Calculated properties

[optB88-vdW//rev-vdW-DF2] elementary step MoO₂* + * → MoO* + O* on Mo(111) (remark: the same calculation in rev-vdW-DF2 missed its lab check): barrier height from the adsorbed reactant to the transition state = 1.12 eV
[rev-vdW-DF2] the reaction CH3CHCH2* → CH2CHCH2* + H* on Ru(0001) (remark: this method missed its lab check): barrier height from the adsorbed reactant to the transition state = 0.36 eV, E_a,app (from the gas-phase reactant) = -1.10 eV